At the r²SCAN level, monoclinic B2BaCaO5 in P21/c, No. 14 shows a hole effective mass at 7° from the normal to the ab plane of 3.2 mₑ, an effective hole mass along a direction 7° from the a axis of 19 mₑ and a hole effective mass along the b axis of 25 mₑ.